Calculated properties

LiCu3MnSe4 (No. 215) by GGA-PBEsol → DOS within ~0.4 eV of E_F 0.431 states/eV per atom, spin polarization near the Fermi level 84.36 %, maximum site-projected spin moment 3.066 Bohr magnetons
Ag9In2Ga (P4/mmm), neutral In vacancy, 24-atom cell by HSE → DOS within ~0.4 eV of E_F 0.265 states/eV per atom
Hf2NbAl (No. 63), neutral Hf self-interstitial (Hf_i), 32 atoms/cell by HISS → DOS within ~0.4 eV of E_F 0.636 states/eV per atom
Au5In (No. 123) by v2-sregTM → DOS within ~0.4 eV of E_F 0.332 states/eV per atom
ZrPtSe2Te2 (P-3m1), V substituting for Pt, 1 in 4 by GGA-PBEsol → DOS within ~0.4 eV of E_F 0.395 states/eV per atom, total magnetic moment per cell 0.000 Bohr magnetons, maximum site-projected spin moment 0.000 Bohr magnetons
L10 VIr (P4/mmm) by HLE17 → DOS within ~0.4 eV of E_F 1.172 states/eV per atom
Zr2ZnPd8Ag (No. 107), middle pair by GGA-PBEsol → DOS within ~0.4 eV of E_F 0.223 states/eV per atom
Sc5Ge2Te2 (No. 64), neutral Te vacancy (V_Te), 36 atoms/cell by LDA → DOS within ~0.4 eV of E_F 0.916 states/eV per atom
RuNiCuAl3 (No. 156), neutral antisite Ni on the Ru sublattice (Ni_Ru), 36 atoms/cell by LDA → DOS within ~0.4 eV of E_F 0.417 states/eV per atom
TiNb2Ga3 (No. 10) by TM → DOS within ~0.4 eV of E_F 0.484 states/eV per atom
LaCu4Ga6 (No. 187) by GGA-PBEsol → DOS within ~0.4 eV of E_F 0.324 states/eV per atom
Hf4ZrSe8Te2 (P3m1) by v2-sregTM → DOS within ~0.4 eV of E_F 0.198 states/eV per atom
Ti2NbMo5 (No. 139), substitutional Zr impurity at the Nb site (Zr_Nb), substitution level 1/4 by mBEEF → DOS within ~0.4 eV of E_F 0.989 states/eV per atom
Nb2Mn3Pt (R-3m), Pd substituting for Pt, 1 in 4 by r²SCAN+rVV10 → DOS within ~0.4 eV of E_F 0.925 states/eV per atom
BaLaNi2As2 (No. 164), substitutional Sb impurity at the As site (Sb_As), substitution level 1/8 by r²SCAN+rVV10 → DOS within ~0.4 eV of E_F 0.607 states/eV per atom
C49 TiSi2 (Cmcm), Mo substituting for Si (12-fold site), 25% Mo by r²SCAN → DOS within ~0.4 eV of E_F 0.472 states/eV per atom
PtCu6Zn (No. 123), neutral Zn vacancy (V_Zn), 32 atoms/cell by LDA → DOS within ~0.4 eV of E_F 0.299 states/eV per atom
TiTaMo2Al8 (No. 44), neutral Al vacancy (V_Al) (next to 8 Al, 2 Mo, 1 Ta and 1 Ti), 36 atoms/cell by GGA-PBEsol → DOS within ~0.4 eV of E_F 0.585 states/eV per atom
CeNiAs (P-6m2) by vdW-DF-cx → DOS within ~0.4 eV of E_F 2.721 states/eV per atom, spin polarization near the Fermi level 41.73 %, maximum site-projected spin moment 0.504 Bohr magnetons
Hf5Zr2N7 (No. 139), substitutional Pb impurity at the Hf site (Pb_Hf) (site 1 of 3), with 10% lead by v2-sregTM → DOS within ~0.4 eV of E_F 0.312 states/eV per atom
Ti3Mo2Si3C8 (No. 156) by r²SCAN+SOC → DOS within ~0.4 eV of E_F 0.321 states/eV per atom
TiTaAl4 (No. 63), substitutional Sc impurity at the Ti site (Sc_Ti), substitution level 1/6 by LAK → DOS within ~0.4 eV of E_F 0.370 states/eV per atom
Sn3SbBi3 (P-1) by GGA-PBEsol → DOS within ~0.4 eV of E_F 0.537 states/eV per atom
Y3MgZnGa (No. 8) by BLYP → DOS within ~0.4 eV of E_F 0.797 states/eV per atom